DFT results

Formula	System	Theory	Remark	Result
In-Ga-O in the amorphous phase (In:Ga at. ratio 1:2)	O atom (bonded to 2 In and 1 Ga at 1.80 to 2.20 Å), non-defective cell, melt-quench realization 4	LAK on r2SCAN geometries	such values missed their lab check; a learned potential made the glass	¹⁷O C_Q 3.06 MHz
a Si dangling bond (backed by three C) near the interface of nitrided SiO2 on the polar faces of 4H-SiC	0.7 Å into the 4H-SiC from interface 1, the Si face, (0001), of 4H-SiC against nitrided SiO2, total charge 0, reaction: Si-H + HF → Si-F + H2	RPBE + transition-state theory with a kT/h prefactor	one path at one site in one model; not checked against measurements	common logarithm of the forward rate coefficient in s⁻¹, with zero-point correction, at 125 °C -6.2; common logarithm of the forward rate coefficient in s⁻¹, with zero-point correction, at 400 °C 1.8